PW91 run on In6Al (C2/m), (100)-oriented surface, film thickness 5.8 Å finished: work function = 3.97 eV
DFT-PBE run on MnP-type CrP (Pnma), (100)-oriented surface, film thickness 5.3 Å (remark: doubtful) finished: work function = 4.97 eV
DFT-PBEsol run on C, substitutional B atom in a sheet, sublattice concentration 1/32 finished: work function = 5.03 eV
DFT-PBE run on delafossite InCuO2 (R-3m), (10-10) surface, 5.8 Å film finished: work function = 5.55 eV
DFT-PBE run on AlB2-type ZrB2 (P6/mmm), (11-20) surface, 4.7 Å film finished: work function = 3.97 eV [measured: ZrB2 (P6/mmm): work function = 3.67 eV (extrapolated to 0 K; increases linearly with temperature, thermionic emission)]
DFT-r2SCAN run on Ni2TlS2 (I4/mmm), (100)-oriented surface, film thickness 5.6 Å finished: work function = 4.68 eV
DFT-r2SCAN run on orthorhombic CrB, (001)-oriented surface, film thickness 14.5 Å (remark: doubtful) finished: work function = 4.90 eV [measured: CrB (Cmcm): work function = 3.03 eV (298 K)]
DFT-PBEsol run on AuInSn2 (P4/mmm), (110) surface, 7.3 Å film finished: work function = 4.21 eV
DFT (LDA) run on AlCu (P-6m2), (11-20)-oriented surface, film thickness 11.0 Å finished: work function = 4.18 eV
DFT-r2SCAN run on VS2 (P-3m1), 2D sheet, 3 layers thick finished: work function = 5.61 eV
DFT-r2SCAN run on B2 ZrRu (Pm-3m), (110)-oriented surface, film thickness 18.3 Å finished: work function = 4.19 eV
DFT-PBEsol run on Ag3Al4 (C2/m), (100)-oriented surface, film thickness 17.2 Å finished: work function = 4.21 eV
DFT-r2SCAN run on D022-TiGa3, (100)-oriented surface, film thickness 7.6 Å finished: work function = 4.45 eV
DFT-PBEsol run on CaAgP (P-62m), (10-10)-oriented surface, film thickness 18.0 Å (remark: doubtful) finished: work function = 2.50 eV
DFT-PBEsol run on HfSe2, neutral Hf vacancy in a sheet, under +1% of biaxial strain in its plane, 36-atom cell finished: work function = 6.01 eV
DFT-PBEsol run on GeTe (P6_3/mmc), (10-10)-oriented surface, film thickness 11.0 Å finished: work function = 4.47 eV [measured: GeTe (R3m): work function = 4.8 eV (2e+20 carriers per cm³, p-type, from Al-Al2O3-GeTe junction, tunnelling)]